With B2GP-PLYP-D3(BJ)//ωB97X-D3(BJ), we obtain for gaseous Ru(OAc) (name: (acetato)ruthenium) (remark: not checked against measurements; not a one-electron transition, so may not be a spectrum's first strong band) a vertical first electron affinity of 0.89 eV and an E(neutral) − E(anion) at the anion's equilibrium geometry of 1.27 eV.
With PW6B95-D3(BJ)//ωB97X-D3(BJ), we obtain for the gas-phase reaction HfCl4 + SiF(OSiH3)3 → HfCl3F + SiCl(OSiH3)3 (second reactant: a molecular model of a fluoride; surface modeled: silica) (remark: not checked against measurements; the saddle lies below the separated products; another of the model's groups binds in the highest saddle, which may lie too low) a singlet TS enthalpy relative to isolated reactants (T = 298 K) of 29.1 kJ/mol.
Calculations on vapor-phase Sc(OH)₂ splitting into neutral Sc(OH) and OH fragments with B2GP-PLYP-D3(BJ)//ωB97X-D3(BJ) (remark: not checked against measurements) yield a bond dissociation energy (BDE) at 0 K of 5.22 eV.
Calculations on the gas-phase reaction BeBr2 → BeBr + Br with r²SCAN-D4//PBE0-D3(BJ) (remark: not checked against measurements) yield a bond dissociation energy at 298 K (as an enthalpy) of 459.3 kJ/mol.
Calculations on the band of the O-H stretch of OH bonded to Hf (one mode per cell) at the reacting site after the step O-HfCl3* + H2O → O-HfCl2(OH)* + HCl (earlier: HfCl4 binds at O-H and loses Cl as HCl) on hydroxylated α-Al₂O₃(0001) (15.3 bridging OH/nm²) (A_cell = 1.4 nm²) with DFT-PBEsol (remark: not checked against measurements; the product may have lower forms; rough, from few k-points) yield an IR band intensity per simulation cell (sum over both field directions parallel to the surface) of 51 km/mol.
Calculations on CH₄ adsorption on Ge(100)-2×1 with a single H on each atom of every dimer (associative (non-dissociative) adsorption at 0.78 nm⁻²) with RPBE-D3//r²SCAN+rVV10 (remark: not checked against measurements) yield an energy of adsorption, negative when adsorption is favorable of -0.14 eV.
With ωB97X-D3(BJ), we obtain for the gas-phase insertion SiBr4 + SiCl2 → SiBr3SiBrCl2 a reaction entropy change ΔS at 298 K and a pressure of 1 bar of -159.4 J/(mol K) and a zero-point energy difference (products minus reactants) of 5.9 kJ/mol.
Calculations on H interstitial in amorphous In-Ga-Zn-O (In:Ga:Zn = 1:3:2) (168-atom supercell, sample 4) with r²SCAN + transition-state theory (remark: a learned potential made the glass; the activation energy is too high, to judge by measurements) yield a log10 of the defect diffusion coefficient in cm²/s at 100 °C, with the Fermi level at the CBM and trapping at charge -1 of -18.3, a log10 of the defect diffusion coefficient in cm²/s at 200 °C, with the Fermi level at the CBM and trapping at charge -1 of -14.7, a log10 of the defect diffusion coefficient in cm²/s at 300 °C, with the Fermi level at the CBM and trapping at charge -1 of -12.4 and a log10 of the defect diffusion coefficient in cm²/s at 400 °C, with the Fermi level at the CBM and trapping at charge -1 of -10.8.
Calculations on the reaction TaCl5(g) + 9 SiH3Cl(g) → TaSi2(s) + 7 SiH2Cl2(g) + 13/2 H2(g) with RPBE//rev-vdW-DF2 (remark: this method missed its lab check, putting depositions too far uphill) yield a reaction energy from total electronic energies of -1.44 eV, a reaction Gibbs energy at 200 °C with all gaseous species at partial pressures of 1 bar of -3.18 eV, a reaction Gibbs energy at 300 °C with all gaseous species at partial pressures of 1 bar of -3.51 eV and a reaction Gibbs energy at 400 °C with all gaseous species at partial pressures of 1 bar of -3.85 eV.
With detailed balance with unit sticking on rev-vdW-DF2, we obtain for surface-bound CH₃NC(CH₃)NCH₂ on aluminum-terminated RuAl(100) (remark: this method missed its lab check on binding energies) a desorption rate constant at 200 °C, log10(k/s⁻¹) of -16.0, a desorption rate constant at 300 °C, log10(k/s⁻¹) of -9.8 and a desorption rate constant at 400 °C, log10(k/s⁻¹) of -5.5.
Calculations on the gas-phase dissociative electron attachment e⁻ + Si(OMe)3(OtBu) → Si(OMe)2(OtBu)⁻ + OCH3 with B2GP-PLYP-D3(BJ)//ωB97X-D3(BJ) (remark: not checked against measurements) yield a thermochemical threshold at 0 K of 4.06 eV.
Calculations on an In atom (bonded to 6 O at 2.04 to 2.39 Å) in amorphous In-Zn oxide (In:Zn = 5:1) (defect-free, quenched sample 1) with r²SCAN with semicore states (remark: such values missed their lab check, which had only other elements; a learned potential made the glass; the sign means little, as η is near 1) yield a C_Q (e²qQ/h) of ¹¹⁵In of -242 MHz.
Calculations on gaseous W(CO)5(NCMe)⁺ (cation of: (acetonitrile)pentacarbonyltungsten) with ωB97M-V//ωB97X-D3(BJ) yield a ground state multiplicity M of 2.
With rev-vdW-DF2//PBE0-D3(BJ), we obtain for the gas-phase reaction Ni(Me-amd)2 → Ni(CH3NCNCH3)(Me-amd) + CH3 (Me-amd: N,N'-dimethylacetamidinate) (remark: not checked against measurements) a ΔH_298K of reaction of 328.0 kJ/mol.
With DFT-r2SCAN, we obtain for the Ge_As defect in cubic boron arsenide in F4̄3m (q = -1) a separation between the germanium atom and each of its 4 nearest boron atoms of 2.08 Å and a Ge–B bond-stretching force constant (4 nearest B neighbours) of 8.9 eV/Å².
Calculations on C_O–N_O in ordered Hf₀.₅Zr₀.₅O₂ in Pc (polar orthorhombic structure, (001) planes alternately Hf and Zr, total charge -1, occupying the O positions bonded to 2 Hf (d = 2.12–2.24 Å) plus 2 Zr (d = 2.15–2.26 Å) and to 2 Zr (d = 2.04–2.16 Å) plus 1 Hf (d = 2.13 Å)) with DFT-r2SCAN (remark: such values missed their lab check, which had only other elements) yield an initial-state Zr 3d BE shift vs. pristine bulk (one atom, 2.3 Å from defect center) of -0.50 eV, an initial-state Zr 3d BE shift vs. pristine bulk (one atom, 2.4 Å from defect center) of -0.52 eV, an initial-state Zr 3d BE shift vs. pristine bulk (one atom, 2.7 Å from defect center) of -0.56 eV and an initial-state Zr 3d BE shift vs. pristine bulk (one atom, 2.9 Å from defect center) of -0.48 eV.